Computed values

SCAN+rVV10 run on Ga1 Mg4 Sn3 Sr4 [Pm] (remark: doubtful: it includes the strain energy of another functional's geometry) finished: energy of mixing from SrMgSn and SrMgGa in the Pnma structure = 4.047 meV/atom
HSE06 run on Ga3 Mg4 Sn1 Sr4 [Pm] (remark: doubtful: it includes the strain energy of another functional's geometry) finished: energy of mixing from SrMgSn and SrMgGa in the Pnma structure = 7.061 meV/atom